rock-salt CaSe(001) slab (Fm3̄m), t_film = 5.9 Å / LDA / calculated band gap: 2.35 eV; vs experimental value: bulk CaSe (NaCl type, Fm-3m): band gap 3.85 eV (single crystal, 2 K, indirect, X conduction band to Γ valence band)